Calculated properties

r2SCAN+rVV10 predicts that BeCN₂ [No. 160] has a crystallographic density Dx of 2.28 g/cm³, an energy relative to competing phases of 131 meV/atom and a crystal binding energy relative to isolated atoms of 5.81 eV per atom.